First-principles data

otherwise H-covered (11-20) surface of 4H-SiC, reaction H(g) + CH3* → CH4(g) (abstraction by a radical) at a surface Si atom, neighbouring C site occupied by H, cell area 1.07 nm²
functional: transition-state theory on HSE06-D3(BJ)//r2SCAN+rVV10
remark: r2SCAN+rVV10 missed its lab check on barriers
common logarithm of the barrier-crossing frequency per free site, in s⁻¹, from the gas at 1 Torr and 1100 °C: 1.9
common logarithm of the barrier-crossing frequency per free site, in s⁻¹, from the gas at 1 Torr and 1350 °C: 2.4
common logarithm of the barrier-crossing frequency per free site, in s⁻¹, from the gas at 1 Torr and 1600 °C: 2.8

stack of HfO₂ (monoclinic, (010) orientation) between TiN(001) electrodes with its oxygen content raised by 7.5 atoms/nm², Hf atom (bonded to 7 O at 2.05 to 2.40 Å and 1 F at 2.69 Å; bonded to the added F; 3.2 Å into the monoclinic HfO2(010) from the electrode's outer plane) at interstitial F (0.6 Å outside the electrode's outer plane) in a stack
functional: LAK ΔSCF on r2SCAN geometries
remark: atoms' shifts narrowly missed their lab check; one small model of the interface; includes a wider rearrangement of the stack; atoms move off their sites; the frozen core made Hf's shifts 21% too large in test molecules
Hf 4f binding energy shift with respect to the same atom without the defect: 0.25 eV

near-interfacial H_i defect in an a-Al₂O₃/a-Si₃N₄ stack, on the a-Si₃N₄ side, 2.4 Å from interface 2, bonds: 1 N at charge +1, 1 Si at charge -1
functional: DFT-HSE06
remark: one site in one model; a metastable level; not converged with the cell's size; its depth differs with its charge; this method missed its lab check; includes rebonding
configuration coordinate displacement ΔQ for the +1/0 transition: 9.5 amu^½ Å

β-ZrF4(100) with one added ZrF4 unit, reaction Zr(tfac)* + 3 F* → ZrF3(tfac)(g) (tfac = trifluoroacetylacetonate) at the added Zr atom (originally bonded to 6 F), 1.54 nm² cell
functional: HSE06-D3(BJ)//r2SCAN+rVV10
remark: not checked against measurements
energy cost of releasing the etch product from the surface into the gas phase: 2.24 eV

rutile (TiO₂), Tc-for-Ti substitution (Tc_Ti), spin state with total moment 0 μB for defect charge +3 and 1 μB for defect charge +2
functional: DFT-r2SCAN
remark: depends on the cell's size; the host also self-traps holes; such barriers missed their lab check, and real ones can be far lower
classical activation energy for hole capture at charge +2, from the CC diagram: 0.00 eV
nonradiative hole capture barrier in the Marcus approximation, charge state +2 before capture: 0.00 eV

carbon impurity at the CSL Σ5 (210)[001] symmetric tilt boundary in fcc gold, A = 0.76 nm² per solute
functional: DFT-r2SCAN
remark: not checked against measurements
solute energy at the most stable free-surface site on either side of the fracture, relative to interstitial solution in bulk Au (negative = segregates): -1.10 eV

bond-breaking step MoO₂I₂* → MoOI₂* + O* on oxygen-precovered molybdenum (321), 10.8 O nm⁻², 1.11 nm² of surface per periodic cell
functional: rev-vdW-DF2
remark: this method missed its lab check on clean surfaces' barriers; the layer rearranges into a higher form than its reference, and a lower one may exist; it may split as it lands; the barrier may be far too high, as the path may not begin at the reactant's lowest pose; the saddle has no imaginary mode on a rigid slab
barrier height from the adsorbed reactant to the transition state: 1.11 eV

B-O bond cleavage in B(OH)₂-OSi(OH)₃ (a borosilicate glass cluster model) by F⁻ in aqueous solution, 4 added explicit waters, c(etchant) = 1 mol/L, along the associative path
functional: ωB97M-V/SMD//B3LYP-D4
remark: this method missed its lab check
largest free energy barrier at 25 °C measured from the reactants or any preceding minimum: 63.6 kJ mol⁻¹
log10 of the reaction rate per bond in 1/s from the Eyring equation at 25 °C with 1 M etchant: 1.6
log10 of the dilute-limit bimolecular TST rate constant per bond in M⁻¹ s⁻¹ at 25 °C: 3.7

Si-I, Ga on a lattice site paired with Te on a lattice site (Ga_Si–Te_Si), charge 0, spin 1/2, about C3v symmetry, nucleus: Si with 4 Si at 2.36 Å, 4.48 Å from the atom with the most spin, mean of 3 alike, the lower in isotropic coupling's size of 2 such
functional: DD-PBE0 on HSE06 geometries
remark: the cell is far too small for this state; sensitive to the k-mesh
spin density integrated over the atom's Voronoi cell: 0.002 electrons

hydrogen-free a-SiOC containing 9 at.% carbon (Si₄₂C₁₀O₆₄ cell), reaction Si-C + CH3OH → Si-OCH3 + H-C of one molecule with one Si-C bond, avg. over 3 typical bond sites
functional: r2SCAN+rVV10
remark: barely checked against measurements; the glass is a bond-switching model; probably about 0.2 eV too low, to judge by coupled cluster on molecules
E_TS (vs. free gas + empty glass): 2.72 eV

gas-phase reaction Lu(OMe)3 → LuH(OMe)2 + HCHO
functional: transition-state theory on CCSD(T)//PBE0-D3(BJ)
remark: not checked against measurements; the saddle lies below the separated products
log10 of the HPL rate constant k∞ in s⁻¹ at 200 °C: -9.1
log10 of the HPL rate constant k∞ in s⁻¹ at 300 °C: -4.2
log10 of the HPL rate constant k∞ in s⁻¹ at 400 °C: -0.8

bare Cu(111), C atom (in C6H14N; bonded to H, N and 2 C; one of 2 alike) of the adsorbed product of the step SiH3(NiPr2) → SiH3* + NiPr2*, coverage 1.14 per nm²
functional: RPBE ΔSCF on r2SCAN+rVV10 geometries
remark: not checked against measurements; the product may have lower forms
core-level C 1s binding-energy shift (relative to C bonded to H, N and 2 C in gaseous SiH3(NiPr2), after adding the adsorbate-free surface's work function): -1.60 eV

gas-phase dissociative electron attachment e⁻ + CrO2(OH)(OtBu) → CrO(OH)(OtBu)⁻ + O
functional: r2SCAN-D4//ωB97X-D3(BJ)
remark: not checked against measurements; the double hybrid and the other functionals disagree
thermochemical threshold at 0 K: 3.86 eV

amorphous InGaZnO₄ with 6.9 OH/nm², band of the rock of CH3 bonded to C (mixed with the rock of CH2 bonded to C and N; the higher in wavenumber of 2 such; one mode per cell) at the reacting site before the step O-H* + O-SiH2(NEt2)* → (O)2SiH2* + HNEt2 (earlier: SiH2(NEt2)2 binds at O-H and loses NEt2 as HNEt2), cell covering 1.2 square nanometres
functional: DFT-PBEsol
remark: not checked against measurements; one small patch, and a learned potential made the glass; rough, from few k-points
infrared band strength per cell, summed over the two in-plane axes: 5.2 km/mol

beta-Ga2O3 (C2/m), Fe on Ga's site next to Si on Ga's site, charge +1, spin 5/2, on the Ga site with 4 O at a mean 1.84 Å and the Ga site with 6 O at a mean 2.00 Å, about Cs symmetry, nucleus: O with 2 Ga at 1.83 to 1.94 Å and 1 Fe at 1.95 Å, 1.95 Å from the atom with the most spin, mean of 2 alike
functional: r2SCAN on HSE06 geometries
C_Q(¹⁷O): 4.15 MHz
spin density integrated over the atom's Voronoi cell: 0.159 electrons

HfO₂ in the tetragonal P42/nmc structure with Tb replacing 12.5% of the cations, charge-balanced by vacancies on 3.12% of the O sites, zero stress, one Hf₂₈Tb₄O₆₂ special quasirandom structure (SQS)
functional: DFT (LDA)
remark: the same calculation in r2SCAN+rVV10 missed its lab check; the tetragonal cell is distorted, and is tetragonal only on average
relative energy (polar Pca2_1 phase = 0): -23.9 meV per formula unit